DFT results

We ran r2SCAN+SOC on a chlorine substitutional on carbon in CaC2-type YC2 (1 out of 16) (remark: doubtful: it includes the strain energy of another functional's geometry) and found that its substitution energy is 1.42 eV.